Simulation summary

With GAM, we obtain for A15 Mo₃Ge a density of electronic states g(E) within roughly 0.4 eV on either side of the Fermi level of 0.522 states/eV per atom.